Calculated properties

Crystal	Symmetry	Functional	Result
La5SbSe4	Immm	r2SCAN+rVV10	ρλ product along the least favorable axis 22.4 ×10⁻¹⁶ Ω m²
Ga3Nb4Zr2C3	#15	r2SCAN	intraband plasma frequency 2.65 eV; square root of the mean-square Fermi velocity 3.56 ×10⁵ m/s; λ × ρ_0 27.9 ×10⁻¹⁶ Ω m²; lowest plasma frequency ω_p 1.78 eV; maximum plasma frequency 3.09 eV; best-axis ρλ 21.6 ×10⁻¹⁶ Ω m²